r2SCAN+U predicts that manganese orthogermanate (Mn2GeO4) (Fd-3m, no. 227) has a mass density of 5.22 g cm⁻³. Experiment gives Mn2GeO4 (δ, Sr2PbO4 type, Pbam) a density of 5.68 g/cm³ (X-ray density).